{"compound": "(010) Li₂TlCl₃ surface", "space_group": "Immm", "system": "7.7 Å thick", "method": "vdW-DF-C09", "electron affinity [eV]": 2.81}
{"compound": "LiBeN", "space_group": "P21/c", "system": "(001) surface, 11.8 Å film", "method": "N12", "electron affinity [eV]": 3.13}